DFT results

crystal & case & theory & remark & result \\
\hline
amorphous oxide of In and Ga in the atomic ratio 2:1 & O atom (bonded to 3 In and 1 Ga; 3.65 Å from the defect) at an O vacancy (charge +2; the missing O was bonded to 4 In; nearest metals In at 2.3 Å, In at 2.4 Å, In at 2.5 Å, In at 2.8 Å and In at 3.0 Å) & r²SCAN & not checked against measurements; a learned potential made the glass; without the cell's charged background, about 0.2 eV higher per unit of positive charge; with the core hole its sign may differ & initial-state chemical shift of the O 1s binding energy from its mean in the defect-free film 0.09 eV; initial-state contribution to the O 1s binding energy shift, referenced to the same atom with no defect present -0.03 eV \\
a-InGaZnO (In:Ga:Zn = 2:1:3) & O atom (bonded to 2 In, 1 Ga and 1 Zn; to 1 In, 1 Ga and 1 Zn without the defect; 3.72 Å from the defect) at an O vacancy (charge +2; the missing O was bonded to 1 Ga and 2 Zn; nearest metals Zn at 2.0 Å, Ga at 2.4 Å, Zn at 2.7 Å, Zn at 2.8 Å and Ga at 3.3 Å) & r²SCAN & not checked against measurements; a learned potential made the glass; includes a lasting rearrangement of the glass; without the cell's charged background, about 0.2 eV higher per unit of positive charge; with the core hole its sign may differ & initial-state chemical shift of the O 1s binding energy from its mean in the defect-free film 0.13 eV; initial-state contribution to the O 1s binding energy shift, referenced to the same atom with no defect present 0.12 eV \\
a-InGaZnO (In:Ga:Zn = 2:3:1) & O atom (bonded to 1 In and 2 Ga; 3.63 Å from the defect) at an O vacancy holding two H (charge +2; as one H on metal and a hydroxyl; the missing O was bonded to 1 In and 2 Ga; nearest metals Ga at 1.8 Å, In at 2.2 Å, Ga at 2.5 Å, Ga at 3.4 Å and Ga at 3.8 Å) & r²SCAN & not checked against measurements; a learned potential made the glass; without the cell's charged background, about 0.2 eV higher per unit of positive charge; with the core hole its sign may differ & initial-state chemical shift of the O 1s binding energy from its mean in the defect-free film 0.44 eV; initial-state contribution to the O 1s binding energy shift, referenced to the same atom with no defect present 0.29 eV \\
amorphous InGaZnO4 of low density (5.24 g/cm³) & O atom (bonded to 3 In and 1 Ga; 2.48 Å from the defect) at an O vacancy holding one H (charge -1; as H on metal; the missing O was bonded to 1 In, 1 Ga and 1 Zn; nearest metals Ga at 1.5 Å, Zn at 1.7 Å, In at 2.3 Å, Zn at 3.0 Å and Zn at 3.3 Å) & r²SCAN & not checked against measurements; a learned potential made the glass; it may ionize in a larger cell; metals trap two of the electrons, and in HSE06 such forms are almost never as stable as charge +1; without the cell's charged background, about 0.2 eV higher per unit of positive charge; with the core hole its sign may differ & initial-state chemical shift of the O 1s binding energy from its mean in the defect-free film -0.22 eV; initial-state contribution to the O 1s binding energy shift, referenced to the same atom with no defect present -0.23 eV \\
amorphous In-Ga-Zn oxide (In:Ga:Zn = 1:4:1) & O atom (neighbours Ga at 1.84 Å (which has 4 O), Zn at 1.88 Å (4 O), Ga at 1.93 Å (5 O)), defect-free, quenched sample 4 & r²SCAN & not checked against measurements; a learned potential made the glass & initial-state chemical shift of the O 1s binding energy from its mean in the defect-free film -0.28 eV \\
amorphous oxide of Ga and Zn in the atomic ratio 1:2 & O atom (bonded to 1 Ga and 2 Zn; 3.85 Å from the defect) at an O vacancy (charge +2; the missing O was bonded to 1 Ga and 3 Zn; nearest metals Zn at 2.3 Å, Zn at 2.8 Å, Zn at 3.3 Å, Zn at 3.3 Å and Zn at 3.6 Å) & r²SCAN & not checked against measurements; a learned potential made the glass; includes a lasting rearrangement of the glass; without the cell's charged background, about 0.2 eV higher per unit of positive charge; with the core hole its sign may differ & initial-state chemical shift of the O 1s binding energy from its mean in the defect-free film -0.13 eV; initial-state contribution to the O 1s binding energy shift, referenced to the same atom with no defect present 0.28 eV \\
a-InGaZnO (In:Ga:Zn = 1:2:1) & O atom (bonded to 1 In and 2 Ga; to 2 Ga without the defect; 2.86 Å from the defect) at an O vacancy holding one H (charge +1; as H on metal; the missing O was bonded to 1 In and 2 Zn; nearest metals Zn at 1.9 Å, In at 1.9 Å, Zn at 1.9 Å, Ga at 3.5 Å and Ga at 3.7 Å) & r²SCAN & not checked against measurements; a learned potential made the glass; includes a lasting rearrangement of the glass; without the cell's charged background, about 0.2 eV higher per unit of positive charge; with the core hole its sign may differ & initial-state chemical shift of the O 1s binding energy from its mean in the defect-free film 0.30 eV; initial-state contribution to the O 1s binding energy shift, referenced to the same atom with no defect present 0.08 eV \\
a-InGaZnO (In:Ga:Zn = 3:2:1) & O atom (bonded to 2 In and 1 Ga; 3.37 Å from the defect) at an O vacancy holding two H (charge 0; as two H on metals; the missing O was bonded to 1 In, 1 Ga and 1 Zn; nearest metals Ga at 1.8 Å, Zn at 1.9 Å, In at 2.2 Å, Ga at 3.2 Å and Ga at 3.5 Å) & r²SCAN & not checked against measurements; a learned potential made the glass; with the core hole its sign may differ & initial-state chemical shift of the O 1s binding energy from its mean in the defect-free film 0.19 eV; initial-state contribution to the O 1s binding energy shift, referenced to the same atom with no defect present 0.17 eV \\
amorphous oxide of In and Ga in the atomic ratio 1:1 & O atom (bonded to 3 Ga; 3.68 Å from the defect) at an O vacancy (charge +2; the missing O was bonded to 3 Ga; nearest metals Ga at 2.0 Å, Ga at 2.2 Å, Ga at 2.3 Å, Ga at 3.2 Å and In at 3.5 Å) & r²SCAN & not checked against measurements; a learned potential made the glass; without the cell's charged background, about 0.2 eV higher per unit of positive charge; with the core hole its sign may differ & initial-state chemical shift of the O 1s binding energy from its mean in the defect-free film -0.38 eV; initial-state contribution to the O 1s binding energy shift, referenced to the same atom with no defect present -0.13 eV \\
amorphous In-Ga oxide (In:Ga = 1:5) & O atom (bonded to 3 Ga; 3.16 Å from the defect) at interstitial H (charge -1; as a hydroxyl; nearest metals Ga at 2.6 Å, In at 2.7 Å, Ga at 2.8 Å, Ga at 2.9 Å and Ga at 3.2 Å) & r²SCAN & not checked against measurements; a learned potential made the glass; metals trap two of the electrons, and in HSE06 such forms are almost never as stable as charge +1; includes a lasting rearrangement of the glass; without the cell's charged background, about 0.2 eV higher per unit of positive charge; with the core hole its sign may differ & initial-state chemical shift of the O 1s binding energy from its mean in the defect-free film -0.17 eV; initial-state contribution to the O 1s binding energy shift, referenced to the same atom with no defect present -0.72 eV \\
amorphous Ga-Zn oxide (Ga:Zn = 2:1) & O atom (bonded to 3 Ga; 3.08 Å from the defect) at an O vacancy (charge +2; the missing O was bonded to 2 Ga and 1 Zn; nearest metals Zn at 1.8 Å, Ga at 2.1 Å, Ga at 2.6 Å, Zn at 3.0 Å and Ga at 3.3 Å) & r²SCAN & not checked against measurements; a learned potential made the glass; without the cell's charged background, about 0.2 eV higher per unit of positive charge; with the core hole its sign may differ & initial-state chemical shift of the O 1s binding energy from its mean in the defect-free film 0.26 eV; initial-state contribution to the O 1s binding energy shift, referenced to the same atom with no defect present -0.06 eV \\
amorphous oxide of In and Zn in the atomic ratio 2:1 & O atom (bonded to 4 In; to 3 In without the defect; 2.58 Å from the defect) at an O vacancy holding two H (charge 0; as two H on metals; the missing O was bonded to 3 In and 1 Zn; nearest metals In at 2.0 Å, In at 2.1 Å, In at 2.4 Å, Zn at 2.7 Å and In at 3.3 Å) & r²SCAN & not checked against measurements; a learned potential made the glass; with the core hole its sign may differ & initial-state chemical shift of the O 1s binding energy from its mean in the defect-free film 0.17 eV; initial-state contribution to the O 1s binding energy shift, referenced to the same atom with no defect present 0.09 eV \\
a-InGaZnO (In:Ga:Zn = 1:3:6) & O atom (bonded to 1 Ga and 3 Zn; 3.21 Å from the defect) at an O vacancy holding one H (charge -1; as H on metal; the missing O was bonded to 1 In, 1 Ga and 2 Zn; nearest metals Zn at 1.9 Å, Zn at 2.0 Å, Ga at 2.0 Å, In at 2.2 Å and Zn at 2.8 Å) & r²SCAN & not checked against measurements; a learned potential made the glass; it may ionize in a larger cell; metals trap two of the electrons, and in HSE06 such forms are almost never as stable as charge +1; without the cell's charged background, about 0.2 eV higher per unit of positive charge; with the core hole its sign may differ & initial-state chemical shift of the O 1s binding energy from its mean in the defect-free film 0.43 eV; initial-state contribution to the O 1s binding energy shift, referenced to the same atom with no defect present 0.13 eV \\
amorphous oxide of Ga and Zn in the atomic ratio 1:5 & O atom (bonded to 4 Zn; 2.89 Å from the defect) at an O vacancy (charge +2; the missing O was bonded to 2 Ga and 1 Zn; nearest metals Ga at 2.1 Å, Zn at 2.6 Å, Zn at 3.0 Å, Ga at 3.3 Å and Zn at 3.4 Å) & r²SCAN & not checked against measurements; a learned potential made the glass; without the cell's charged background, about 0.2 eV higher per unit of positive charge; with the core hole its sign may differ & initial-state chemical shift of the O 1s binding energy from its mean in the defect-free film 0.43 eV; initial-state contribution to the O 1s binding energy shift, referenced to the same atom with no defect present 0.46 eV \\
amorphous oxide of Ga and Zn in the atomic ratio 5:1 & O atom (of a hydroxyl; neighbours Ga at 1.90 Å (which has 4 O), Ga at 2.04 Å (5 O); H at 0.982 Å; 0.98 Å from the defect) at interstitial H (charge +1; as a hydroxyl; nearest metals Ga at 2.3 Å, Ga at 2.4 Å, Ga at 2.6 Å, Zn at 2.6 Å and Ga at 3.1 Å) & r²SCAN & not checked against measurements; a learned potential made the glass; without the cell's charged background, about 0.2 eV higher per unit of positive charge; with the core hole its sign may differ & initial-state chemical shift of the O 1s binding energy from its mean in the defect-free film 1.06 eV; initial-state contribution to the O 1s binding energy shift, referenced to the same atom with no defect present 0.94 eV \\
amorphous oxide of Ga and Zn in the atomic ratio 1:1 & O atom (bonded to 2 Ga and 1 Zn; to 1 Ga and 2 Zn without the defect; 1.91 Å from the defect) at an O vacancy (charge +2; the missing O was bonded to 3 Ga; nearest metals Ga at 1.8 Å, Ga at 2.2 Å, Ga at 2.5 Å, Zn at 2.9 Å and Zn at 3.8 Å) & r²SCAN & not checked against measurements; a learned potential made the glass; includes a lasting rearrangement of the glass; without the cell's charged background, about 0.2 eV higher per unit of positive charge; with the core hole its sign may differ & initial-state chemical shift of the O 1s binding energy from its mean in the defect-free film 0.28 eV; initial-state contribution to the O 1s binding energy shift, referenced to the same atom with no defect present 0.58 eV \\
amorphous oxide of In and Zn in the atomic ratio 1:2 & O atom (bonded to 4 Zn; 2.82 Å from the defect) (the lower in shift of 2 such) at interstitial H (charge -1; as H on metal; nearest metals Zn at 1.8 Å, In at 2.0 Å, Zn at 2.8 Å, Zn at 3.0 Å and In at 3.0 Å) & r²SCAN & not checked against measurements; a learned potential made the glass; usually not the lowest form at this charge; without the cell's charged background, about 0.2 eV higher per unit of positive charge; with the core hole its sign may differ & initial-state chemical shift of the O 1s binding energy from its mean in the defect-free film -0.11 eV; initial-state contribution to the O 1s binding energy shift, referenced to the same atom with no defect present -0.23 eV \\
amorphous oxide of In and Zn in the atomic ratio 1:3 & O atom (bonded to 1 In and 3 Zn; 3.71 Å from the defect) at interstitial H (charge -1; as a hydroxyl; nearest metals Zn at 2.3 Å, Zn at 2.5 Å, Zn at 2.7 Å, In at 2.7 Å and In at 2.7 Å) & r²SCAN & not checked against measurements; a learned potential made the glass; it may ionize in a larger cell; metals trap two of the electrons, and in HSE06 such forms are almost never as stable as charge +1; without the cell's charged background, about 0.2 eV higher per unit of positive charge; with the core hole its sign may differ & initial-state chemical shift of the O 1s binding energy from its mean in the defect-free film -0.06 eV; initial-state contribution to the O 1s binding energy shift, referenced to the same atom with no defect present -0.10 eV \\